We ran SCAN+rVV10 on trigonal Mo2TaSe2Te4 (P3m1, #156) (with the lattice vectors of Mo2VSe2Te4) and found that its N(E) within ~0.2 eV of E_F is 0.475 states/eV per atom.